DFT results

Formula & Space group & Case & Method & Result \\
\hline
Zr6PdZn & I4/mmm & - & r²SCAN with the coupling to phonons & Sommerfeld coefficient γ in r2SCAN, with any correction for spin-orbit coupling 16.18 mJ/(mol K²) \\
Ti5Ge3 & P6_3/mcm & - & r²SCAN with the coupling to phonons & Sommerfeld coefficient γ in r2SCAN, with any correction for spin-orbit coupling 11.66 mJ/(mol K²) \\
Ni3Sr2Si2 & Pmma & - & r²SCAN with the coupling to phonons & Sommerfeld coefficient γ in r2SCAN, with any correction for spin-orbit coupling 16.18 mJ/(mol K²) \\
Al2V5C3 & R-3m & - & r²SCAN with the coupling to phonons & Sommerfeld coefficient γ in r2SCAN, with any correction for spin-orbit coupling 14.46 mJ/(mol K²) \\
NiHf3N & Cmcm & - & Eliashberg theory (on r²SCAN's linear response, with PBEsol's spin-orbit correction) & Sommerfeld coefficient γ in r2SCAN, with any correction for spin-orbit coupling 6.20 mJ/(mol K²); superconducting temperature by anisotropic Eliashberg theory in r2SCAN, with any correction for spin-orbit coupling 0.0 K; electron-phonon coupling λ 0.30; superconducting temperature by isotropic Eliashberg theory 0.0 K; product of λ and the phonons' mean square energy in r2SCAN, with any correction for spin-orbit coupling 180 meV²; logarithmic mean energy of the phonons that couple in r2SCAN, with any correction for spin-orbit coupling 17.5 meV \\
Sn3Ru4Sc & I4/mmm & - & Eliashberg theory (on r²SCAN's linear response, with PBEsol's spin-orbit correction) & Sommerfeld coefficient γ in r2SCAN, with any correction for spin-orbit coupling 3.76 mJ/(mol K²); superconducting temperature by anisotropic Eliashberg theory in r2SCAN, with any correction for spin-orbit coupling 0.0 K; electron-phonon coupling λ 0.07; superconducting temperature by isotropic Eliashberg theory 0.0 K; product of λ and the phonons' mean square energy in r2SCAN, with any correction for spin-orbit coupling 35 meV²; logarithmic mean energy of the phonons that couple in r2SCAN, with any correction for spin-orbit coupling 19.1 meV \\
W2Ta & Fmmm & - & Eliashberg theory (on r²SCAN's linear response, with PBEsol's spin-orbit correction) & Sommerfeld coefficient γ in r2SCAN, with any correction for spin-orbit coupling 2.99 mJ/(mol K²); superconducting temperature by anisotropic Eliashberg theory in r2SCAN, with any correction for spin-orbit coupling 0.0 K; electron-phonon coupling λ in r2SCAN, with any correction for spin-orbit coupling 0.18; superconducting temperature by isotropic Eliashberg theory in r2SCAN, with any correction for spin-orbit coupling 0.0 K; product of λ and the phonons' mean square energy 63.7 meV²; logarithmic mean energy of the phonons that couple in r2SCAN, with any correction for spin-orbit coupling 17.2 meV \\
Nb2ZrC2 & Immm & - & r²SCAN with the coupling to phonons & Sommerfeld coefficient γ in r2SCAN, with any correction for spin-orbit coupling 4.36 mJ/(mol K²) \\
Cu3SrSi2 & C2/m & - & r²SCAN with the coupling to phonons & Sommerfeld coefficient γ in r2SCAN, with any correction for spin-orbit coupling 8.60 mJ/(mol K²) \\
Pb4AuPd & I422 & - & Eliashberg theory (on r²SCAN's linear response, with PBEsol's spin-orbit correction) & Sommerfeld coefficient γ in r2SCAN, with any correction for spin-orbit coupling 10.68 mJ/(mol K²); superconducting temperature by anisotropic Eliashberg theory in r2SCAN, with any correction for spin-orbit coupling 3.2 K; electron-phonon coupling λ in r2SCAN, with any correction for spin-orbit coupling 0.95; superconducting temperature by isotropic Eliashberg theory in r2SCAN, with any correction for spin-orbit coupling 3.2 K; spread of the superconducting gap over the Fermi surface in r2SCAN, with any correction for spin-orbit coupling 17 %; London penetration depth without defects in r2SCAN, with any correction for spin-orbit coupling 61 nm \\
Cr2Ta & Fd-3m & - & Eliashberg theory (on r²SCAN's linear response, with PBEsol's spin-orbit correction) & Sommerfeld coefficient γ in r2SCAN, with any correction for spin-orbit coupling 11.77 mJ/(mol K²); superconducting temperature by anisotropic Eliashberg theory in r2SCAN, with any correction for spin-orbit coupling 7.2 K; electron-phonon coupling λ 0.75; superconducting temperature by isotropic Eliashberg theory 7.4 K; spread of the superconducting gap over the Fermi surface in r2SCAN, with any correction for spin-orbit coupling 29 %; London penetration depth without defects in r2SCAN, with any correction for spin-orbit coupling 67 nm \\
AuPb & P63/mmc & - & Eliashberg theory (on r²SCAN's linear response, with PBEsol's spin-orbit correction) & Sommerfeld coefficient γ in r2SCAN, with any correction for spin-orbit coupling 2.63 mJ/(mol K²); superconducting temperature by anisotropic Eliashberg theory in r2SCAN, with any correction for spin-orbit coupling 0.9 K; electron-phonon coupling λ 0.58; superconducting temperature by isotropic Eliashberg theory 0.9 K; London penetration depth without defects in r2SCAN, with any correction for spin-orbit coupling 39 nm; coherence length without defects in r2SCAN, with any correction for spin-orbit coupling 1052 nm \\
SrSi6 & Cmcm & - & r²SCAN with the coupling to phonons & Sommerfeld coefficient γ in r2SCAN, with any correction for spin-orbit coupling 6.25 mJ/(mol K²) \\
PbLa3O & Pm-3m & - & Eliashberg theory (on r²SCAN's linear response, with PBEsol's spin-orbit correction) & Sommerfeld coefficient γ in r2SCAN, with any correction for spin-orbit coupling 17.30 mJ/(mol K²); superconducting temperature by anisotropic Eliashberg theory in r2SCAN, with any correction for spin-orbit coupling 3.3 K; electron-phonon coupling λ 0.71; superconducting temperature by isotropic Eliashberg theory 3.2 K; spread of the superconducting gap over the Fermi surface in r2SCAN, with any correction for spin-orbit coupling 20 %; London penetration depth without defects 56.5 nm \\
Ca3PdSi3 & C2/m & spin-orbit: if heavy & r²SCAN with the coupling to phonons & Sommerfeld coefficient γ in r2SCAN, with any correction for spin-orbit coupling 6.81 mJ/(mol K²) \\
Au2PdY & Pmmn & - & Eliashberg theory (on r²SCAN's linear response, with PBEsol's spin-orbit correction) & Sommerfeld coefficient γ in r2SCAN, with any correction for spin-orbit coupling 4.18 mJ/(mol K²); superconducting temperature by anisotropic Eliashberg theory in r2SCAN, with any correction for spin-orbit coupling 0.0 K; electron-phonon coupling λ 0.26; superconducting temperature by isotropic Eliashberg theory 0.0 K; product of λ and the phonons' mean square energy in r2SCAN, with any correction for spin-orbit coupling 44 meV²; logarithmic mean energy of the phonons that couple in r2SCAN, with any correction for spin-orbit coupling 10.9 meV \\